Within ωB97X-D3(BJ), the reactant complex of the gas-phase ligand exchange SiH(N(CH3)2)3 + Zn(C2H5)2 → SiH(CH2CH3)(N(CH3)2)2 + Zn(N(CH3)2)(C2H5) (spin singlet) is found to have a Zn-N distance (bond that the reaction forms) of 2.44 Å and a Zn-N Mayer bond order (bond that the reaction forms) of 0.12.